Simulation summary

compound	symmetry	case	theory	calculated band gap [eV]
SnZrHf$_2$S$_8$	Pm	atomically thin sheet, 1 ML	r2SCAN+D3(BJ)	1.26
Zr2Ti2Al3	Cmmm	-	MS2	0.00